[DFT-PBEsol] IrRhCo2 (I-4m2): volume = 12 Å³ per atom
[DFT-PBEsol] Sc₃CuZn₃Si₂ (P31m, no. 157), neutral antisite Zn on the Si sublattice, calculated in a cell of 27 atoms: density of states within about 0.4 eV of the Fermi level = 0.371 states/eV per atom
[TPSS] MgTl2Cl4 (C2/m), O substituting for Cl (2-fold site), 12.5% O: net spin moment of the cell = 1 μB, largest spin moment on one atom = 0.694 μB
[DFT-HSE06] TaWSe₂Te₂ (P3m1, no. 156), neutral antisite Se on the Te sublattice (site 4 of 4), 36-atom supercell, referenced to the pure elements (remark: doubtful: it includes the strain energy of another functional's geometry): formation energy = -0.7 eV